DFT results

With HISS+SOC, we obtain for a (0 1 0) slab of Sr2PdO4 (No. 55) (14.6 Å thick layer) a computed bandgap energy of 3.05 eV.
Calculations on the (100) surface of CuSbSe (Pmn21) (3.8 Å film) with v2-sregTM yield an E_vac − E_CBM of 4.37 eV.
With PBEsol, we obtain for a N(i)^0 center in Ta4AlS8 (No. 119) (26 atoms per supercell) a density of states within about 0.4 eV of the Fermi energy of 0.349 states/eV per atom.
With optPBE-vdW, we obtain for the (100) surface of LuHOSe (P21/m) (5.1 Å film) (remark: doubtful: it includes the strain energy of another functional's geometry) a γ_surf of 0.55 J m-2.
Calculations on BaIrRh2In4 (No. 12) with PBEsol yield a density of states within about 0.4 eV of the Fermi energy of 0.548 states/eV per atom.
With PBEsol, we obtain for a V(Ge)^0 center in Ti3Ir2Ge3 (No. 189) (24 atoms per supercell) (remark: doubtful: the average over energy may be far from the value at the Fermi level itself, and can even change the other way) a density of states within about 0.4 eV of the Fermi energy of 0.676 states/eV per atom.
With PBEsol, we obtain for TiNb3MoNi (No. 139) a volume per atom of 15.7 Å³ per atom.
Calculations on a (11-20) slab of CaYTeSe (No. 160) (8.4 Å thick layer) with LDA yield a density of states within about 0.2 eV of the Fermi energy of 0.635 states/eV per atom.
With HSE06, we obtain for a neutral Ba vacancy (site 3 of 4) in Ba4Au3Al (Pmm2) (32-atom cell, from the pure elements) (remark: doubtful: it includes the strain energy of another functional's geometry) an energy of formation of 1.45 eV.
Calculations on Hf4ZnInN2 (No. 187) with r2SCAN+SOC yield a density of states within about 0.4 eV of the Fermi energy of 0.306 states/eV per atom.
With MS2, we obtain for a Sn(C) center (site 3 of 3) in Ge3SiC4 (No. 8) (1 in every 16 substituted) (remark: doubtful: it includes the strain energy of another functional's geometry) an energy of substitution of 2.72 eV.
Calculations on Pd3Au2Mg (No. 65) with r²SCAN yield a ρ_calc of 12.76 g/cm3, an average nearest-neighbor distance of 2.745 Å, a unit-cell parameter a of 4.137 Å, a lattice constant b of 12.39 Å, a lattice parameter c of 7.486 Å and an avg. distance from Mg to its 12 NNs of 2.809 Å.
With rev-vdW-DF2, we obtain for the (110) surface of ZrPdAg (I4mm) (12.3 Å film) a work function of 4.46 eV.
With PBEsol, we obtain for Sc substituting for Ta (site 2 of 3) in TiTa5Al2C4 (P-3m1) (1 in 20) a density of states within about 0.4 eV of the Fermi energy of 0.289 states/eV per atom.
Calculations on LaAu2GaSi (No. 129) with HISS yield a computed bandgap energy of 0.00 eV.
Calculations on a Te(S) center (site 1 of 3) in Zn2SSe (No. 8) (1 in every 9 substituted) with SevenNet-l3i5 (machine-learned potential) yield an energy of substitution of 0.84 eV.
With r²SCAN, we obtain for a (0 1 0) slab of ZrTiN2 (No. 12) (7.8 Å thick layer) a work function of 3.08 eV.
Calculations on a Zr(S)^0 center in Zr5S2 (No. 2) (28 atoms per supercell) with PBEsol yield a density of states within about 0.4 eV of the Fermi energy of 0.790 states/eV per atom.
With LAK, we obtain for a neutral Se vacancy (site 4 of 6) in Mg3Cd5Se8 (Pm) (32-atom cell) a computed largest Eg near the Fermi energy of 2.278 eV and a computed gap between the highest occupied and lowest unoccupied levels of 2.278 eV.
Calculations on Sr7CaSb2As2 (C2) (middle pair) with rev-vdW-DF2 (remark: doubtful: it includes the strain energy of another functional's geometry) yield an E_int of the pair (< 0 for attraction) of -0.013 eV.
Calculations on a P(O) center in scheelite-type CaMoO4 (No. 88) (1 in every 16 substituted) with r²SCAN yield a total magnetization of the cell of 1 μB and a highest spin moment of any atom of 0.385 μB.
With MS1, we obtain for a (1 0 0) slab of In2Ga2AlN5 (No. 5) (3.7 Å thick layer) an E_vac − E_CBM of 3.76 eV.
With r²SCAN, we obtain for ScZrBi (No. 139) a unit-cell parameter a of 4.236 Å and a lattice parameter c of 16.21 Å.
Calculations on the (010) surface of TaMn2Co3 (Cmmm) (6.2 Å film) with PBEsol yield a computed bandgap energy of 0.00 eV.
With r²SCAN, we obtain for a (1 1 0) slab of Pt2PdCu3 (No. 123) (7.7 Å thick layer) an average nearest-neighbor distance of 2.591 Å, a z_max − z_min of the slab's atomic positions of 5.937 Å and a shortest interatomic distance of 2.578 Å.
With HSE06, we obtain for the (110) surface of TiNb (P4/mmm) (7.2 Å film) (remark: doubtful: it includes the strain energy of another functional's geometry) a γ_surf of 2.26 J m-2.
Calculations on a Cl(Te) center (site 2 of 2) in Cd4STe3 (No. 25) (1 in every 12 substituted) with r²SCAN yield a unit-cell parameter a of 4.542 Å, a lattice constant b of 8.984 Å, a lattice parameter c of 6.374 Å, an average bond length at the dopant site (4 nearest neighbors) of 2.869 Å and a per-atom volume change ΔV/V0 of 0.038 %.
With MACE-MPA-0 (machine-learned potential), we obtain for Cr5Co (Cmmm) a volume per atom of 11.6 Å³ per atom.
With HSE06, we obtain for the (101) surface of V2Sn (I4/mmm) (15.2 Å film) a density of states within about 0.2 eV of the Fermi energy of 0.574 states/eV per atom.
With vdW-DF3-opt2, we obtain for a V(Ge)^0 center in SnHfGe2O7 (No. 5) (33-atom supercell, referenced to the pure elements) (remark: doubtful: it includes the strain energy of another functional's geometry) an energy of formation of 3.85 eV.
Calculations on a thin (001)-oriented layer of Rh4Pd (~14 Å thick ({110} of the parent cubic lattice), outermost Rh replaced by Pt) with r²SCAN yield a work function of 5.37 eV.
With r²SCAN, we obtain for an Au(Pb) center in pyrite-type PbO2 (1 in every 8 substituted) a computed gap between the highest occupied and lowest unoccupied levels of 0.000 eV.